DFT results

| compound | case | method | remark | result |
|---|---|---|---|---|
| an interstitial O2 molecule in amorphous Ga-Zn oxide (Ga:Zn = 5:1) | at a site beside a void where it rests at charge 0 as a triplet O2 molecule, with O bonded to no metal, and O bonded to no metal | HSE06 (relaxed in HSE06) | a learned potential made the glass; not checked against measurements, and a related check on crystals missed; one site in one model | effective correlation energy U 0.04 eV |
| +2 charged peroxide defect (self-trapped holes) in amorphous indium gallium zinc oxide (In:Ga:Zn = 2:3:1) | within a few Å of an O site at E_V, initially d(O–Ga) = 1.86 Å, d(O–Zn) = 1.88 Å and d(O–In) = 2.06 Å | HISS | a learned potential made the glass; not checked against measurements, and a related check on crystals missed; a single hole may be bound too weakly; one site in one model; includes a lasting rearrangement of the glass; a lower form of another sort isn't counted | effective correlation energy U -0.42 eV |
| interstitial O in amorphous InGaZnO4 (cooled at 270 K/ps) | at a site where it rests at charge 0 as a peroxide ion, with O bonded to Zn at 2.00 Å, In at 2.09 Å, and O bonded to In at 2.12 Å, Zn at 2.27 Å, Zn at 2.32 Å | HISS | a learned potential made the glass; not checked against measurements, and a related check on crystals missed; a single hole may be bound too weakly; one site in one model; includes a lasting rearrangement of the glass | effective correlation energy U 0.19 eV |
| an interstitial O2 molecule in amorphous In-Ga oxide (In:Ga = 2:1) | at a site beside a void where it rests at charge 0 as a triplet O2 molecule, with O bonded to Ga at 2.33 Å, and O bonded to In at 2.41 Å | r²SCAN | a learned potential made the glass; not checked against measurements, and a related check on crystals missed; one site in one model; includes a lasting rearrangement of the glass | effective correlation energy U 0.56 eV |
| interstitial H near the interface of Hf0.5Zr0.5O2/SiO2 on Si(001) | 6.5 Å into the Si from interface 1, the upper (001) face of Si against SiO2, bonded to 2 Si at charge +1, bonded to 1 Si at charge -1 | HSE | one site in one model; its depth differs with its charge; this method missed its lab check | effective correlation energy U (charge 0) -0.23 eV |
| an N vacancy near the interface of Si3N4 on the polar faces of Al0.25Ga0.75N | 3.3 Å into the Al0.25Ga0.75N from interface 2, the N face, (000-1), of Al0.25Ga0.75N against Si3N4, at a site bonded to 1 Al + 3 Ga | HISS | one site in one model; the same calculation in HSE06 missed its lab check | effective correlation energy U (charge +1) 2.53 eV; effective correlation energy U (charge 0) -0.95 eV |
| O vacancy near the (1-100)-oriented 4H-SiC/SiO2 interface | distance to interface 2 = 3.2 Å, in a-SiO2, Si coordination number 2 | HISS | one site in one model; not converged with the cell's size; the same calculation in HSE06 missed its lab check | effective correlation energy U (charge +1) -1.10 eV |
| O_i point defect near the interface of a-HfO2 on a-InGaZnO4 | 0.5 Å into the amorphous HfO2 from interface 1, bonded to 1 O + 1 Zn at charge +2, bonded to 1 Hf + 1 In + 1 Zn at charge -2 | TASK | one site in one model; includes a wider rearrangement of the stack; the defect moves or rebonds away from this site; not converged with the cell's size; its depth differs with its charge; the same calculation in HSE06 missed its lab check | effective correlation energy U (charge -1) -0.60 eV |
| self-trapped holes (a peroxide at charge +2) in amorphous In-Zn oxide (In:Zn = 5:1) | on atoms within a few Å of an O site at the top of the valence band, originally bonded to Zn at 1.97 Å, Zn at 1.98 Å, In at 2.18 Å, Zn at 2.19 Å, In at 2.61 Å | DD-PBE0 | a learned potential made the glass; not checked against measurements, and a related check on crystals missed; a single hole may be bound too weakly; one site in one model | effective correlation energy U -0.93 eV |
| self-trapped holes (a peroxide at charge +2) in amorphous Ga-Zn oxide (Ga:Zn = 1:1) | on atoms within a few Å of an O site at the top of the valence band, originally bonded to Zn at 1.86 Å, Ga at 1.97 Å, Zn at 2.01 Å, Zn at 2.01 Å | HSE06 (relaxed in HSE06) | a learned potential made the glass; not checked against measurements, and a related check on crystals missed; one site in one model | effective correlation energy U -0.44 eV |
| unsaturated bond on a Ge atom bonded to three other Ge atoms, close to the interface of HfO2 on Ge(001) | 0.6 Å above the lower Ge(001)/HfO2 interface, in the Ge, interface 2 | HISS | one site in one model; the same calculation in HSE06 failed its lab check on Si and SiC | effective correlation energy U (charge 0) 0.41 eV |
| Ga vacancy near the interface of Al2O3 on GaN(0001) | 4.2 Å into the GaN from interface 2 (N-face (000-1) GaN against Al2O3), site bonded to 4 N | HISS | one site in one model; a broken-symmetry spin state; the same calculation in HSE06 missed its lab check | effective correlation energy U (charge 0) 0.54 eV |
| H interstitial near the interface of noncrystalline SiO2 on noncrystalline InGaZnO4 (model 2) | distance to interface 1 = 1.5 Å, in a-SiO2, CN(O) = 1 at q = +1, CN(O) = 1 at q = -1 | TASK | one site in one model; includes a wider rearrangement of the stack; the H stays a proton, with its electrons on the stack's own atoms; its depth differs with its charge; the same calculation in HSE06 missed its lab check | effective correlation energy U (charge 0) -1.13 eV |
| nitrogen substituting for oxygen in amorphous gallium zinc oxide with Ga:Zn = 2:1 | O site, originally CN = 3 with r(O–Ga) = 1.89, 1.93, 1.96 Å | r²SCAN | a learned potential made the glass; not checked against measurements, and a related check on crystals missed; a single hole may be bound too weakly; one site in one model; includes a lasting rearrangement of the glass | effective correlation energy U -0.12 eV |
| oxygen interstitial defect in amorphous In-Ga-Zn oxide of metal composition In:Ga:Zn = 1:3:2 | site that forms a peroxide in charge state 0, with one O bonded to Ga at 1.96 Å and Zn at 2.13 Å and the other to Ga at 1.94 and 2.19 Å | DD-PBE0 | a learned potential made the glass; not checked against measurements, and a related check on crystals missed; a single hole may be bound too weakly; one site in one model | effective correlation energy U -1.22 eV |
| Si vacancy near the interface of SiO2 on Si(001) under 1.5% biaxial compression | 2.1 Å into Si from interface 1, 4-fold Si-coordinated site | r²SCAN | one site in one model; the same calculation in HSE06 missed its lab check | effective correlation energy U (charge 0) 0.09 eV; effective correlation energy U (charge -1) 0.47 eV |
| an O vacancy near the interface of amorphous HfO2 on amorphous SiO2 | 3.1 Å into the amorphous SiO2 from interface 1, at a site bonded to 2 Si | r²SCAN | one site in one model; the same calculation in HSE06 missed its lab check | effective correlation energy U (charge +1) -0.87 eV; effective correlation energy U (charge 0) 2.68 eV; effective correlation energy U (charge -1) 0.63 eV |
| N on O's site in amorphous In-Ga-Zn oxide (In:Ga:Zn = 2:2:1) | mean over sites | HSE | a learned potential made the glass; not checked against measurements, and a related check on crystals missed; a single hole may be bound too weakly | effective correlation energy U 0.18 eV |
| As3≡Ga• dangling bond near the Al2O3/In0.5Ga0.5As(110) interface | 1.1 Å from interface 1 into the In0.5Ga0.5As, whose upper (110) face abuts Al2O3 | TASK | one site in one model; a charge may be bound only by the small cell; the same calculation in HSE06 failed its lab check on Si and SiC | effective correlation energy U (charge 0) -0.07 eV |
| interstitial H near the interface of HfO2/SiO2 on Si(001) | 0.2 Å into the Si from interface 1, the upper (001) face of Si against SiO2, bonded to 2 Si at charge +1, bonded to 1 Si at charge -1 | HSE | one site in one model; this method missed its lab check | effective correlation energy U (charge 0) 0.22 eV |
| O_i point defect near the interface of a-Al2O3 on a-InGa3Zn2O8 | 6.4 Å into the amorphous InGa3Zn2O8 from interface 2, bonded to 1 O at charge +2, bonded to 1 Ga + 2 In + 1 Zn at charge -2 | TASK | one site in one model; the defect moves or rebonds away from this site; the same calculation in HSE06 missed its lab check | effective correlation energy U (charge +1) -0.02 eV; effective correlation energy U (charge 0) 0.54 eV; effective correlation energy U (charge -1) -0.56 eV |
| STHs (O-O peroxide defect, q = +2) in a-In-Zn-O (In/Zn = 1/5) | at most a few Å from an O site at E_VBM, starting coordination 4 × Zn (r = 1.88, 2.01, 2.06, 2.09 Å) | HISS | a learned potential made the glass; not checked against measurements, and a related check on crystals missed; a single hole may be bound too weakly; one site in one model | effective correlation energy U -1.01 eV |
| one N atom replacing one O atom in amorphous In-Ga-Zn oxide (In:Ga:Zn atomic ratio 1:1:2) | O site, first coordination shell in the undefected structure: 2 Ga (1.84, 1.88 Å) + 1 Zn (1.97 Å) | r²SCAN | a learned potential made the glass; not checked against measurements, and a related check on crystals missed; a single hole may be bound too weakly; one site in one model; includes a lasting rearrangement of the glass | effective correlation energy U 0.21 eV |
| N on O's site in amorphous In-Ga-Zn oxide (In:Ga:Zn = 3:1:2) | at an O site originally bonded to In at 2.03 Å, In at 2.05 Å, In at 2.08 Å | HSE06 (relaxed in HSE06) | a learned potential made the glass; not checked against measurements, and a related check on crystals missed; one site in one model | effective correlation energy U 1.47 eV |
| STHs (O-O peroxide defect, q = +2) in a-In-Zn-O (In/Zn = 1/1) | on atoms within a few Å of an O site at the top of the valence band, originally bonded to Zn at 2.00 Å, In at 2.09 Å, Zn at 2.09 Å, In at 2.17 Å | HSE06 (relaxed in HSE06) | a learned potential made the glass; not checked against measurements, and a related check on crystals missed; one site in one model | effective correlation energy U -1.15 eV |
| interstitial O in amorphous In-Zn oxide (In:Zn = 2:1) | at a site where it rests at charge 0 as a peroxide ion, with O bonded to Zn at 2.02 Å, In at 2.31 Å, and O bonded to In at 2.12 Å, Zn at 2.15 Å, Zn at 2.16 Å | r²SCAN | a learned potential made the glass; not checked against measurements, and a related check on crystals missed; a single hole may be bound too weakly; one site in one model; a lower form of another sort isn't counted | effective correlation energy U -0.55 eV |
| oxygen vacancy near the Si2N2O/Si(001) interface | distance to interface 2 = 1.8 Å, in a-Si2N2O, Si coordination number 2 | HISS | one site in one model; a lower state of another sort isn't counted; the same calculation in HSE06 missed its lab check | effective correlation energy U (charge +1) 0.63 eV |
| peroxide O-O bond arising from self-trapping of holes (net charge +2) in the amorphous In2O3 network | localized within a few Å of an O site at the valence band maximum, originally coordinated by three In at 2.05, 2.07 and 2.08 Å | DD-PBE0 | a learned potential made the glass; not checked against measurements, and a related check on crystals missed; a single hole may be bound too weakly; one site in one model; includes a lasting rearrangement of the glass | effective correlation energy U -0.53 eV |
| self-trapped holes (a peroxide at charge +2) in amorphous In-Ga oxide (In:Ga = 1:2) | on atoms within a few Å of an O site at the top of the valence band, originally bonded to Ga at 1.81 Å, Ga at 1.86 Å | HSE | a learned potential made the glass; not checked against measurements, and a related check on crystals missed; a single hole may be bound too weakly; one site in one model | effective correlation energy U -0.46 eV |
| STHs (O-O peroxide defect, q = +2) in a-In-Ga-O (In/Ga = 1/1) | in a few-Å radius around an O site at the VB edge, original nearest neighbors Ga 1.82 Å, Ga 1.88 Å, In 2.26 Å | HISS | a learned potential made the glass; not checked against measurements, and a related check on crystals missed; a single hole may be bound too weakly; one site in one model | effective correlation energy U -0.57 eV |
| N on O's site in amorphous In-Zn oxide (In:Zn = 1:2) | at an O site originally bonded to Zn at 1.92 Å, Zn at 1.99 Å, Zn at 2.08 Å, In at 2.10 Å | HSE06 (relaxed in HSE06) | a learned potential made the glass; not checked against measurements, and a related check on crystals missed; one site in one model | effective correlation energy U -1.07 eV |
| silicon vacancy near the interface between SiO2 and Si0.75Ge0.25(001) strained to the Si lattice | z = 0.6 Å into Si0.75Ge0.25, with z = 0 at interface 2, site surrounded by 2 O and 2 Si nearest neighbours | HISS | one site in one model; includes a wider rearrangement of the stack; not converged with the cell's size; the same calculation in HSE06 missed its lab check | effective correlation energy U (charge 0) 1.74 eV; effective correlation energy U (charge -1) -0.82 eV |